Computed values

When a Zn atom (bonded to 4 O; 1.78 Å from the defect) at an O vacancy (charge +2; the missing O was bonded to 2 In and 2 Zn; nearest metals Zn at 1.8 Å, In at 2.3 Å, Zn at 2.9 Å, In at 2.9 Å and Zn at 3.2 Å) in amorphous 2:1:2 indium-gallium-zinc oxide is calculated with HSE06 on r2SCAN geometries (remark: such values missed their lab check; a learned potential made the glass), the quadrupole coupling C_Q of ⁶⁷Zn is 30.2 MHz.
When a Zn atom (with a share of the trapped electrons; neighbours O at 1.94, 1.96 and 2.16 Å; nearest metal Zn at 2.53 Å; 2.77 Å from the defect) at interstitial H (charge -1; as a hydroxyl; nearest metals Ga at 2.5 Å, Zn at 2.8 Å, In at 2.9 Å, Ga at 3.0 Å and Zn at 3.3 Å) in amorphous 1:1:2 indium-gallium-zinc oxide is calculated with HSE06 on r2SCAN geometries (remark: such values missed their lab check; a learned potential made the glass; metals trap two of the electrons, and in HSE06 such forms are almost never as stable as charge +1; includes a lasting rearrangement of the glass), the quadrupole coupling C_Q of ⁶⁷Zn is 23.3 MHz and the field-gradient asymmetry η is 0.76.